V_Sb× in NaLi₂Sb in Fm-3m, no. 225 (relative to the pure elements, supercell of 32 atoms) was studied in DFT-HSE06 (remark: doubtful: it includes the strain energy of another functional's geometry), where its formation energy equals 4.2 eV.
Within DFT-PBEsol, Mg₂Ga₂Al₃ in C2/m, no. 12 is found to have an incompressibility of 63 GPa.
Li_Ni in CuAl2-type Ta₂Ni (substituted fraction x = 1/8) was studied in DFT-r2SCAN, where its substitution energy E_sub equals 2.6 eV.
a Hf₄NiGe₄(110) slab in C2/m, no. 12 (slab thickness = 3.5 Å) was studied in DFT-PBEsol, where its E_vac − EF equals 4.5 eV.
Within DFT-HSE06, Fe₇InC₂ in Fm-3m, no. 225 is found to have an electronic density of states near the Fermi level (within about 0.4 eV) of 0.363 states/eV per atom, a spin polarization ratio near the Fermi energy of -49.24 % and a largest on-site spin moment of 3.252 Bohr magnetons.
Ce_Zr in zirconium orthogermanate in I4₁/a, no. 88 (substituted fraction x = 1/4) was studied in DFT-PBEsol, where its unit cell dimension a equals 4.911 angstrom, its lattice parameter c equals 10.69 angstrom, its mean distance between the dopant and its 8 nearest neighbours equals 2.315 angstrom and its relative variation of the volume per atom equals 3.350 %.
Within DFT-r2SCAN, Ca₃GaO in Pm-3m, no. 221 is found to have an electronic density of states near the Fermi level (within about 0.4 eV) of 0.530 states/eV per atom.
A (100) film of TiAu (ca. 14 Å thick) was studied in DFT-PBEsol, where its net spin moment equals 0.3 μB/atom.
The (100) surface of MgAuZn2 in I-4m2 (10.1 Å film) was studied in DFT-HSE06, where its electronic density of states near the Fermi level (within about 0.2 eV) equals 0.270 states/eV per atom.
Cᵢ× in Zr₄FeGa in P4/mcc, no. 124 (periodic cell with 24 atoms) was studied in DFT-r2SCAN, where its electronic density of states near the Fermi level (within about 0.4 eV) equals 1.025 states/eV per atom.
The (110) surface of Y2PtAg in P4/mmm (5.0 Å film) was studied in DFT-HSE06, where its calculated E_gap equals 0.0 eV.
an YFeF₆(001) slab in Fm-3m, no. 225 (slab thickness = 12.3 Å) was studied in DFT-HSE06, where its net spin moment equals 0.6 μB/atom.
Within DD-r2SCANH, V_Se× in cesium hexachloroselenate(IV) in Fm-3m, no. 225 (periodic cell with 36 atoms) is found to have a calculated largest energy gap near the Fermi level of 3.638 eV and a calculated energy of the lowest unoccupied state relative to the highest occupied state of 3.638 eV.
an AuGaS₂(11-20) slab in R-3m, no. 166 (slab thickness = 7.2 Å) was studied in r2SCAN+D3(BJ), where its IP equals 6.3 eV.
Y2PdGa in Fm-3m was studied in DFT-HSE06, where its electronic density of states near the Fermi level (within about 0.4 eV) equals 0.485 states/eV per atom.
a D03 Fe₃Ge(110) slab (slab thickness = 4.0 Å) was studied in PBEsol+DMFT, where its largest screened d-shell local moment in the paramagnetic phase equals 2.603 Bohr magnetons and its max. d-shell μ_inst equals 2.793 Bohr magnetons.
a TiNbRu₃Al(010) slab in Amm2, no. 38 (slab thickness = 6.4 Å) was studied in DFT-PBEsol, where its surface energy per unit area equals 2.7 J m⁻².
The (11-20) surface of CaPdCuZn in R3m (6.4 Å film) was studied in DFT-HSE06 (remark: doubtful: it includes the strain energy of another functional's geometry), where its surface energy per unit area equals 1.0 J m⁻².
Bᵢ× in Sc₈Te in P-62m, no. 189 (Sc-rich limit, 27-atom supercell) was studied in DFT-PBEsol, where its formation energy equals 0.0 eV.
A neutral Sn interstitial in Sn6Ge9Si in Cm (32-atom cell) was studied in DFT (LDA), where its electronic density of states near the Fermi level (within about 0.4 eV) equals 0.161 states/eV per atom.
Within DFT-HSE06, a MnPd₄Al₅(110) slab in P4/mmm, no. 123 (slab thickness = 8.5 Å) (remark: doubtful) is found to have a spin polarization ratio near the Fermi energy of 0.83 %.
Within HSE03, Se_Te (site 2 of 2) in Sn₂AsTe in P-3m1, no. 164 (substituted fraction x = 1/9) is found to have an electronic density of states near the Fermi level (within about 0.4 eV) of 0.408 states/eV per atom.
K₄Na₂AsBi in P-6m2, no. 187 was studied in DFT-r2SCAN, where its calculated largest energy gap near the Fermi level equals 0.377 eV and its calculated energy of the lowest unoccupied state relative to the highest occupied state equals 0.377 eV.
Within DFT-r2SCAN, Pt_Au in Hf₃Co₂Au₃ in P-62m, no. 189 (substituted fraction x = 1/9) is found to have an electronic density of states near the Fermi level (within about 0.4 eV) of 0.583 states/eV per atom.
Within DFT-PBEsol, a (110) film of Y₂NiZn (approximately 10 Å thick, with Lu on the outermost Y sites) is found to have an electronic density of states near the Fermi level (within about 0.2 eV) of 0.677 states/eV per atom.
In_Sn in ZnSnBi₂ in I-42d, no. 122 (substituted fraction x = 1/8) was studied in DFT-HSE06, where its electronic density of states near the Fermi level (within about 0.4 eV) equals 0.148 states/eV per atom.
Within r2SCAN+SOC, a dicopper tin trisulfide(010) slab in Imm2, no. 44 (slab thickness = 22.8 Å) is found to have a surface energy per unit area of 0.4 J m⁻².
Within SevenNet-0 (machine-learned potential), Sr₃LaPd₄As₄ in C2/m, no. 12 is found to have a polycrystalline shear wave velocity of 1.855 km/s and a Debye temperature from elastic constants of 216.1 K.
Within DFT-HSE06, Scᵢ× in Sc₅Sb₄Bi in Immm, no. 71 (relative to the pure elements, supercell of 30 atoms) (remark: doubtful: it includes the strain energy of another functional's geometry) is found to have a formation energy of 2.9 eV.
an YHfCu₄(101) slab in P4/mmm, no. 123 (slab thickness = 9.3 Å) was studied in PET-OMAD-S (machine-learned potential), where its surface energy per unit area equals 1.8 J m⁻².
NaBa₃RuO₆ in R-3c, no. 167 was studied in DD-r2SCANH (remark: not the ground state), where its calculated largest energy gap near the Fermi level equals 3.179 eV, its calculated energy of the lowest unoccupied state relative to the highest occupied state equals 3.179 eV and its largest on-site spin moment equals 1.894 Bohr magnetons.
Within DFT-r2SCAN, an YbNi₂P₂(100) slab in I4/mmm, no. 139 (slab thickness = 11.5 Å) is found to have an E_vac − EF of 4.0 eV.